HSE06 ΔSCF on r2SCAN geometries gives a beryllium dopant on an indium site next to a sulfur dopant on a phosphorus site in zincblende InP (space group F-43m, no. 216) (charge 0, atom: In with 3 P at 2.54 to 2.56 Å and 1 S at 2.64 Å, 2.6 Å from the defect) (remark: such values missed their lab check, which had only other elements; one k-point can split like atoms by about 0.3 eV) an E_B(In 3d) − E_B(In 3d, perfect crystal) of 0.35 eV.
r2SCAN ΔSCF on HSE06 geometries gives an In atom (bonded to 5 O at 2.07 to 2.26 Å and 1 Cl at 2.61 Å; bonded to the added Cl; 1.8 Å into the amorphous InGaZnO4 from the interface) at an O vacancy with added 2 Cl (charge 0; 1.9 Å into the amorphous InGaZnO4 from the interface) in a stack of a-SiO₂ on a-InGaZnO₄ (model 2) (remark: atoms' shifts narrowly missed their lab check; one small model of the interface; includes a wider rearrangement of the stack) an In 3d chemical shift from the average binding energy in the bulk-like region of the amorphous InGaZnO₄ in the absence of the defect of 0.71 eV.
r2SCAN ΔSCF gives an In atom (with a share of the trapped electrons; neighbours O at 2.05, 2.21, 2.36 and 2.43 Å; nearest metal Ga at 2.70 Å; 1.79 Å from the defect) at an O vacancy holding one H (charge -1; as H on metal; the missing O was bonded to 3 In and 1 Ga; nearest metals In at 1.8 Å, Ga at 1.9 Å, In at 2.4 Å, In at 2.8 Å and In at 3.4 Å) in In-Ga-Zn oxide (amorphous, 10:1:1 metal atomic ratio) (remark: not checked against measurements; a learned potential made the glass; it may ionize in a larger cell; metals trap two of the electrons, and in HSE06 such forms are almost never as stable as charge +1; without the cell's charged background, about 0.2 eV higher per unit of positive charge) an In 3d core-level binding energy shift relative to the In average in the defect-free film of -0.35 eV.
r2SCAN ΔSCF predicts that an In atom (with a share of the trapped electrons; neighbours O at 2.05, 2.13 and 2.23 Å; nearest metal In at 3.00 Å; 4.37 Å from the defect) at interstitial H (charge -1; as a hydroxyl; nearest metals In at 2.3 Å, In at 2.6 Å, In at 2.7 Å, In at 2.9 Å and In at 3.0 Å) in amorphous In2O3 (remark: not checked against measurements; a learned potential made the glass; metals trap two of the electrons, and in HSE06 such forms are almost never as stable as charge +1; includes a lasting rearrangement of the glass; without the cell's charged background, about 0.2 eV higher per unit of positive charge) has an In 3d core-level binding energy shift relative to the In average in the defect-free film of 0.15 eV.
HSE06 ΔSCF on r2SCAN geometries gives an In atom (with a share of the trapped electrons; neighbours O at 2.08, 2.26, 2.26, 2.35 and 2.49 Å; nearest metal In at 3.02 Å; 2.81 Å from the defect) at interstitial H (charge -1; as a hydroxyl; nearest metals In at 2.6 Å, In at 2.8 Å, In at 2.8 Å, In at 2.8 Å and In at 3.2 Å) in amorphous ternary oxide containing indium and zinc in a mole ratio of 2 to 1 (remark: not checked against measurements; a learned potential made the glass; it may ionize in a larger cell; metals trap two of the electrons, and in HSE06 such forms are almost never as stable as charge +1; includes a lasting rearrangement of the glass; without the cell's charged background, about 0.2 eV higher per unit of positive charge) an In 3d core-level binding energy shift relative to the In average in the defect-free film of -0.44 eV.
LAK ΔSCF on r2SCAN geometries predicts that an In atom (neighbours O at 2.16, 2.20, 2.23, 2.27 and 2.29 Å; H at 1.84 Å; nearest metal Ga at 3.13 Å; 1.84 Å from the defect) at interstitial H (charge -1; as H on metal; nearest metals In at 1.8 Å, In at 1.9 Å, Ga at 2.9 Å, Ga at 3.0 Å and Ga at 3.1 Å) in In-Ga-Zn oxide (amorphous, 3:2:1 metal atomic ratio) (remark: not checked against measurements; a learned potential made the glass; usually not the lowest form at this charge; includes a lasting rearrangement of the glass; without the cell's charged background, about 0.2 eV higher per unit of positive charge) has an In 3d core-level binding energy shift relative to the In average in the defect-free film of 0.27 eV.
LAK ΔSCF on r2SCAN geometries gives an In atom (neighbours O at 2.16, 2.21, 2.23, 2.25 and 2.32 Å; H at 1.80 Å; nearest metal Zn at 2.98 Å; 1.8 Å from the defect) at interstitial H (charge -1; as H on metal; nearest metals In at 1.8 Å, In at 2.7 Å, Zn at 2.9 Å, In at 2.9 Å and Zn at 3.5 Å) in amorphous ternary oxide containing indium and zinc in a mole ratio of 1 to 1 (remark: not checked against measurements; a learned potential made the glass; the structure isn't a minimum in HSE06; usually not the lowest form at this charge; without the cell's charged background, about 0.2 eV higher per unit of positive charge) an In 3d core-level binding energy shift relative to the In average in the defect-free film of -0.37 eV.
r2SCAN ΔSCF predicts that an In atom (with a share of the trapped electrons; neighbours O at 2.15, 2.15, 2.16 and 2.32 Å; nearest metal Ga at 2.96 Å; 1.74 Å from the defect) at an O vacancy (charge 0; the missing O was bonded to 3 In and 1 Ga; nearest metals In at 1.7 Å, Ga at 1.8 Å, In at 2.2 Å, In at 2.6 Å and Ga at 3.0 Å) in amorphous ternary oxide containing indium and gallium in a mole ratio of 1 to 1 (remark: not checked against measurements; a learned potential made the glass) has an In 3d core-level binding energy shift relative to the In average in the defect-free film of -0.81 eV.
HSE06 ΔSCF on r2SCAN geometries predicts that Be on Ga's site next to S on As's site in CuAu-I ordered InGaAs2 (space group P-4m2) (In and Ga in alternate (001) planes (the real alloy is mostly random), charge 0, atom: In with 3 As at 2.61 to 2.63 Å and 1 S at 2.64 Å, 2.6 Å from the defect) (remark: such values missed their lab check, which had only other elements; one k-point can split like atoms by about 0.3 eV) has an E_B(In 3d) − E_B(In 3d, perfect crystal) of 0.38 eV.
r2SCAN ΔSCF predicts that an In atom (with a share of the trapped electrons; neighbours O at 2.14, 2.15, 2.23 and 2.41 Å; nearest metal In at 2.85 Å; 4.0 Å from the defect) at interstitial H (charge -1; as a hydroxyl; nearest metals Zn at 2.3 Å, In at 2.5 Å, Zn at 2.5 Å, In at 2.7 Å and In at 3.0 Å) in amorphous In-Ga-Zn oxide (In:Ga:Zn = 3:1:1) (remark: not checked against measurements; a learned potential made the glass; metals trap two of the electrons, and in HSE06 such forms are almost never as stable as charge +1; without the cell's charged background, about 0.2 eV higher per unit of positive charge) has an In 3d core-level binding energy shift relative to the In average in the defect-free film of -0.48 eV.
HSE06 ΔSCF on r2SCAN geometries predicts that an In atom (neighbours O at 2.07, 2.08, 2.23, 2.23, 2.29 and 2.32 Å; nearest metal Ga at 3.00 Å; 2.61 Å from the defect) at interstitial H (charge +1; as a hydroxyl; nearest metals Ga at 2.5 Å, In at 2.6 Å, In at 2.6 Å, In at 2.8 Å and Zn at 3.2 Å) in In-Ga-Zn oxide (amorphous, 2:3:1 metal atomic ratio) (remark: not checked against measurements; a learned potential made the glass; includes a lasting rearrangement of the glass; without the cell's charged background, about 0.2 eV higher per unit of positive charge) has an In 3d core-level binding energy shift relative to the In average in the defect-free film of 0.10 eV.
r2SCAN ΔSCF on HSE06 geometries gives an In atom (bonded to 4 O at 2.03 to 2.12 Å; 4.8 Å from the defect's centre; 5.6 Å into the amorphous InGaZnO4 from the other interface) at an O vacancy with added 2 H (charge +4; 5.5 Å into the amorphous InGaZnO4 from the interface) in a stack of a-HfO₂/a-InGaZnO₄ stack (remark: atoms' shifts narrowly missed their lab check; one small model of the interface; includes a wider rearrangement of the stack; atoms move off their sites; the passivant doesn't stay bonded at the defect) a ΔBE (In 3d, same atom, with defect minus without) of 0.87 eV.
r2SCAN ΔSCF gives an In atom (with a share of the trapped electrons; neighbours O at 2.17, 2.19, 2.24 and 2.30 Å; nearest metal In at 2.86 Å; 5.88 Å from the defect) at interstitial H (charge -1; as a hydroxyl; nearest metals In at 2.6 Å, In at 2.6 Å, In at 2.8 Å, In at 2.9 Å and In at 3.3 Å) in amorphous ternary oxide containing indium and gallium in a mole ratio of 2 to 1 (remark: not checked against measurements; a learned potential made the glass; metals trap two of the electrons, and in HSE06 such forms are almost never as stable as charge +1; without the cell's charged background, about 0.2 eV higher per unit of positive charge) an In 3d core-level binding energy shift relative to the In average in the defect-free film of -0.38 eV.
r2SCAN ΔSCF gives a metal with a share of the trapped electrons at an O vacancy (charge 0) in In-Ga-Zn oxide (amorphous, 1:3:6 metal atomic ratio) (remark: not checked against measurements; a learned potential made the glass; some sites may ionize in a larger cell) an In 3d BE shift vs. the defect-free film's In mean (average of 5 In sites) of -0.30 eV, a minimum In 3d core-level shift (CLS) across 5 In sites, referenced to the mean In binding energy in the defect-free film of -0.73 eV, a maximum ΔE_B(In 3d) over 5 In-occupied sites, referenced to the mean for In in the defect-free film of 0.14 eV and a 1σ spread of the In 3d core-level binding-energy shift over 5 sites where that atom is In of 0.35 eV.
HSE06 ΔSCF on r2SCAN geometries gives an In atom (neighbours O at 2.04, 2.07, 2.08, 2.29 and 2.35 Å; nearest metal Zn at 3.09 Å; 2.56 Å from the defect) at an O vacancy (charge +2; the missing O was bonded to 2 In and 2 Zn; nearest metals In at 2.1 Å, Zn at 2.4 Å, In at 2.6 Å, Zn at 2.8 Å and Zn at 2.8 Å) in In-Ga-Zn oxide (amorphous, 5:1:3 metal atomic ratio) (remark: not checked against measurements; a learned potential made the glass; includes a lasting rearrangement of the glass; without the cell's charged background, about 0.2 eV higher per unit of positive charge) an In 3d core-level binding energy shift relative to the In average in the defect-free film of -0.05 eV.
r2SCAN ΔSCF gives an In atom (neighbours O at 2.04, 2.07, 2.09, 2.26 and 2.29 Å; nearest metal Ga at 3.09 Å; 2.31 Å from the defect) at an O vacancy (charge +2; the missing O was bonded to 2 In and 2 Ga; nearest metals Ga at 2.3 Å, In at 2.3 Å, Ga at 2.4 Å, In at 2.6 Å and Ga at 3.4 Å) in amorphous In-Ga oxide (In:Ga = 3:1) (remark: not checked against measurements; a learned potential made the glass; includes a lasting rearrangement of the glass; without the cell's charged background, about 0.2 eV higher per unit of positive charge) an In 3d core-level binding energy shift relative to the In average in the defect-free film of 0.38 eV.